DFT results

When hcp zinc is calculated with DFT-PBEsol, the electronic DOS in a window of about ±0.4 eV centered on the Fermi energy is 0.186 states/eV per atom. When TiNbC₂ (P4/mmm, No. 123) is calculated with DFT-PBE, the electronic DOS in a window of about ±0.4 eV centered on the Fermi energy is 0.322 states/eV per atom and the ΔE_mix vs. Fm3̄m TiC and Fm3̄m NbC is -33.41 meV atom⁻¹. We ran DFT-PBEsol on Mg₂AgRh (Fm3̄m, No. 225) and found that its electronic DOS in a window of about ±0.4 eV centered on the Fermi energy is 0.382 states/eV per atom, its highest Γ-point phonon frequency of the simulation cell is 292.4 cm-1 and its ΔE_mix vs. Pm3̄m MgRh and Pm3̄m MgAg is -22.85 meV atom⁻¹. When CaLa₃ (Pm3̄m, No. 221) is calculated with DFT-PBEsol, the electronic DOS in a window of about ±0.4 eV centered on the Fermi energy is 1.518 states/eV per atom, the modulus of rigidity (Hill average) is 14.95 GPa, the VRH-averaged elastic modulus E is 37.70 GPa, the highest Γ-point phonon frequency of the simulation cell is 158.8 cm-1, the ΔE_mix vs. Fm3̄m Ca and Fm3̄m La is 65.07 meV atom⁻¹ and the VRH Poisson's ratio is 0.261. When Ga₄Sb₃P (P4̄3m, No. 215) is calculated with DFT-PBE, the electronic DOS in a window of about ±0.4 eV centered on the Fermi energy is 0.041 states/eV per atom and the ΔE_mix vs. F4̄3m GaSb and F4̄3m GaP is 45.56 meV atom⁻¹. When antifluorite magnesium plumbide is calculated with AM05, the electronic DOS in a window of about ±0.4 eV centered on the Fermi energy is 0.117 states/eV per atom. We ran DFT-r2SCAN on LiCa (P4/mmm, No. 123) and found that its electronic DOS in a window of about ±0.4 eV centered on the Fermi energy is 0.852 states/eV per atom. We ran DFT-r2SCAN on face-centered cubic barium and found that its electronic DOS in a window of about ±0.4 eV centered on the Fermi energy is 1.677 states/eV per atom, its ħω_p (directional average) is 1.982 eV, its orientation-averaged ρλ product is 38.38 10⁻¹⁶ Ω m² and its total energy with respect to the body-centered cubic phase is 33.48 meV atom⁻¹.